| compound | symmetry | system | functional | remark | result |
|---|---|---|---|---|---|
| Cl-modified Al(111) (10.9 Cl nm⁻² added to the bare surface) | - | recoil ejection of AlCl from the surface, kick along the outward normal to the group fragment of 1 Al and 1 Cl as a whole with ligands that it shared with its neighbours, which has 7 Al-Al and 1 Cl-Al bonds to the surface and whose Al lies 5.66 Å below the highest atom, 0.83 nm² cell at 0 K, one trajectory after a recoil of 3.125 eV | r2SCAN molecular dynamics | - | potential energy gain after 17.06 fs 0.44 eV; potential energy gain after 36.17 fs 0.89 eV; potential energy gain after 57.13 fs 1.17 eV; potential energy gain after 81.34 fs 1.37 eV; potential energy gain after 111.74 fs 1.63 eV; potential energy gain after 145.71 fs 1.81 eV |
| zinc-blende ZnS(110) with as many H₂S as top-layer Zn, one in three dissociated to SH and H | - | Al atom (in C2H6Al; bonded to 2 C, and to 2 S of the surface) of the adsorbed product of the step S-H* + AlMe3 → S-AlMe2* + CH4, coverage 0.82 per nm² | r2SCAN on r2SCAN+rVV10 geometries | the surface is metastable, as it has a lower form; the product may have lower forms | Bader charge on Al in the ground state 2.26 e; Al Bader charge (core-hole state, incl. hole charge) 2.20 e; core-hole-induced increase in the adsorbate's Bader electron count (overestimates CT) 0.52 |
| β-phase Si₃N₄ (0001) surface with areal densities of 6.0 NH₂/nm² and 6.0 NH/nm² | - | loss peak (mostly the twist of NH2 bonded to two Si) in the infrared difference spectrum (after less before, reacting groups only, field normal to the surface, 20 cm-1 line width) of the step N-MoF5* + N2H4 → N-MoF4(NHNH2)* + HF (earlier: MoF6 binds at N-H and loses F as HF; one surface proton had also moved), 1.5 nm² cell | r2SCAN+rVV10 | not checked against measurements; the product may have lower forms | IIR lost per cell (one line of equal height) 38 km/mol |
| ordered Hf₀.₅Zr₀.₅O₂ | Pc | Ag replacing Hf, polar orthorhombic phase, Hf and Zr in alternate (001) planes, charge -1, atom: Ag with 6 O at 2.02 to 2.58 Å, part of the defect | PBEsol ΔSCF on r2SCAN geometries | such values missed their lab check, which had only other elements; less sure, as charge may have moved towards the hole | Ag 3d core-level binding energy shift relative to substitutional Ag on the Hf site in charge state -3 2.92 eV |